Q: What does HSE06-D3(BJ)//r2SCAN+rVV10 give for the reaction OMe* + RuO4 → RuO4(OMe)* (bound by one of its O in the place of that OMe) on α-cristobalite SiO₂(101) surface with 4.9 OCH₃ groups per nm² (lateral cell area: 1.63 nm²) (remark: not checked against measurements)?
A: The final-state energy with products adsorbed, relative to reactants at infinite separation is 0.76 eV.

Q: What does transition-state theory on r2SCAN+rVV10 give for the reaction [C4H9S]* + WF6 → F* + [C4H9S]WF5 at a full inhibitor layer of butanethiol (bound by BuSH → C4H9S* + ½ H2; 5.6 per nm²), less one molecule per cell, on TiN (100), bare (1.78 nm² supercell, gas pressure 10 Pa) (remark: not checked against measurements; from a constrained structure, not a true saddle; other bonds change too; the reference layer relaxed to a lower form; the top may be a constrained point on the way into the layer; with estimated vibrations)?
A: The lg(r_net / s⁻¹) per site, competing pathways excluded, T = 250 °C is -1.9, the lg(r_net / s⁻¹) per site, competing pathways excluded, T = 400 °C is -1.7 and the lg(r_net / s⁻¹) per site, competing pathways excluded, T = 550 °C is -1.5.

Task: estimate the transition-state theory on HSE06-D3(BJ)//r2SCAN+rVV10 result for MoO2Cl2 adsorbed on a full inhibitor layer of butanethiol (bound by BuSH + OH* → C4H9S* + H2O; 3.8 per nm²) on OH-covered m-HfO₂(1̄11) (terminal hydroxyls: 2.3 nm⁻², bridging hydroxyls: 2.3 nm⁻²) (1.31 nm² supercell, gas pressure 10 Pa) (remark: not checked against measurements; with estimated vibrations).
Answer: log10 θ_mol,eq (fractional, non-reactive) at 400 °C -3.3

Q: What does rev-vdW-DF2//r2SCAN+rVV10 give for the reaction SiH2(NEt2)2 → C8H21N2Si* + H* (by C-H scission; SiH2(NEt2)2 = bis(diethylamino)silane) at a full inhibitor layer of butanethiol (bound by BuSH → C4H9S* + ½ H2; 5.7 per nm²), less one molecule per cell, on bare (0001) face of ruthenium (lateral cell area: 1.57 nm²) (remark: not checked against measurements; an unconfirmed saddle)?
A: The transition-state energy relative to the separated reactants is 0.83 eV, the energy barrier with respect to the adsorbed state is 1.42 eV and the shift of the transition-state energy by the inhibitor, inhibited less uninhibited surface, each at its best site is 3.88 eV.

Task: estimate the r2SCAN+rVV10 result for the reaction Ru(tmm)(CO)3 → Ru(tmm)(CO)3* (between the inhibitors; Ru(tmm)(CO)3 = tricarbonyl(trimethylenemethane)ruthenium) at a full inhibitor layer of pyridine (bound by pyridine → C5H4N* + ½ H2; 4.2 per nm²), less one molecule per cell, on bare (111) face of platinum (lateral cell area: 1.67 nm²) (remark: not checked against measurements; the inhibitors move aside, over an unknown barrier).
Answer: final-state energy with products adsorbed, relative to reactants at infinite separation -2.23 eV

Task: estimate the optB88-vdW//r2SCAN+rVV10 result for the reaction [C6H6N]* + MoO2Cl2 → Cl* + [C6H6N]MoO2Cl at a full inhibitor layer of aniline (bound by aniline → C6H6N* + ½ H2; 3.5 per nm²) on W(110)-(2×1)-O (0.5 ML, threefold hollow sites) (lateral cell area: 1.70 nm²) (remark: not checked against measurements).
Answer: final-state energy with products adsorbed, relative to reactants at infinite separation 0.06 eV and overall reaction energy, separated reactants to separated products 0.84 eV

Q: What does transition-state theory on rev-vdW-DF2//r2SCAN+rVV10 give for MoO2Cl2 adsorbed on a full inhibitor layer of bis(dimethylamino)dimethylsilane (bound by SiMe2(NMe2)2 + H* → SiC4H12N* + C2H7N; 2.0 per nm²), less one molecule per cell, on a-MoO₃ with 4.1 OH/nm² (Mo native oxide model) (1.46 nm² supercell, gas pressure 10 Pa) (remark: not checked against measurements; one patch of a glass that a learned potential made; with estimated vibrations)?
A: The log10 θ_mol,eq (fractional, non-reactive) at 400 °C is -9.1.

Q: What does transition-state theory on optB88-vdW//r2SCAN+rVV10 give for tricarbonyl(trimethylenemethane)ruthenium adsorbed on a full inhibitor layer of butanethiol (bound by BuSH → C4H9S* + ½ H2; 5.9 per nm²), less one molecule per cell, on bare (100) face of copper (1.01 nm² supercell, gas pressure 10 Pa) (remark: not checked against measurements; the reference layer relaxed to a lower form; with estimated vibrations)?
A: The log10 θ_mol,eq (fractional, non-reactive) at 250 °C is -9.3.

Q: What does transition-state theory on r2SCAN+rVV10 give for the reaction N-H* + HfCl4 → N-HfCl3* + HCl at a full inhibitor layer of phenol (bound by phenol → C6H5O* + H*; 1.7 per nm²) on non-crystalline Si₃N₄ with 4.3 surface NH₂ and 4.3 surface NH per square nanometer (1.16 nm² supercell, gas pressure 10 Pa) (remark: not checked against measurements; its edge-sharing tetrahedra may be unusually reactive; one patch of a glass that a learned potential made; the slab has a lower form; with estimated vibrations)?
A: The Arrhenius activation energy for reaction from the adsorbed state (250 °C) is 0.64 eV, the log10(A / s⁻¹) for the reaction from the adsorbed state at 250 °C is 13.1, the decadic logarithm of the rate coefficient in s⁻¹ for reaction out of the adsorbed state at 250 °C is 7.0, the log10 of the reverse rate constant in s⁻¹ at 250 °C is 5.7, the E_a for desorption of the gaseous product (Arrhenius, 250 °C) is 1.03 eV and the log10 of the prefactor of desorption of the gaseous product in s⁻¹ at 250 °C is 15.8.

Task: estimate the r2SCAN+rVV10 result for the reaction O-H* + MoO2Cl2 → O-MoO2Cl* + HCl at a full inhibitor layer of trimethoxy(propyl)silane (bound by Si(nPr)(OMe)3 + H* → SiC5H13O2* + CH4O; 2.0 per nm²) on amorphous WO3 with 4.1 OH per nm² (a model of tungsten's native oxide) (1.46 nm² cell) (remark: not checked against measurements; a product has no bond to the surface, and might desorb; a surface atom is drawn up, over an unknown barrier; one patch of a glass that a learned potential made).
Answer: final-state energy with products adsorbed, relative to reactants at infinite separation 0.26 eV

Task: estimate the transition-state theory on optB88-vdW//r2SCAN+rVV10 result for the reaction N-H* + MoO2Cl2 → N-MoOCl2(OH)* at a full inhibitor layer of butanethiol (bound by BuSH + NH2* → C4H9S* + NH3; 3.4 per nm²), less one molecule per cell, on Si(100)-(2×1), with one NH2 and one H on each dimer, and every NH2 on the same side of the row (1.18 nm² cell, gas at 10 Pa) (remark: not checked against measurements; with estimated vibrations).
Answer: decadic logarithm of the rate coefficient in s⁻¹ for reaction out of the adsorbed state at 400 °C -3.4

Task: estimate the transition-state theory on ωB97M-V//r2SCAN+rVV10 result for bis(acetylacetonato)dioxomolybdenum adsorbed on a full inhibitor layer of acetylacetone (enol) (bound by Hacac + OH* → C5H7O2* + H2O; 3.6 per nm²), less one molecule per cell, on amorphous Al₂O₃ with 7.2 OH/nm² (1.11 nm² supercell, gas pressure 10 Pa) (remark: not checked against measurements; crowded by its periodic images; one patch of a glass that a learned potential made; the slab has a lower form; with estimated vibrations).
Answer: log10 θ_mol,eq (fractional, non-reactive) at 250 °C -3.8